Calculated properties

| Formula | System | Method | Remark | log₁₀(k/s⁻¹) at 200 °C | log₁₀(k/s⁻¹) at 300 °C | log₁₀(k/s⁻¹) at 400 °C |
|---|---|---|---|---|---|---|
| migration of the N atom deeper into Rh at its (111) surface | most weakly bound N adatom at a coverage of 10.6 atoms/nm² (6 per cell), the rest remaining adsorbed, from its most stable surface site to its most stable subsurface site within 2.15 Å of the surface | rev-vdW-DF2 + harmonic transition-state theory | not checked against measurements; metastable, as a structure with two adatoms bonded lies lower; the saddle leads to a state with a displaced host atom | 1.5 | 3.5 | 4.9 |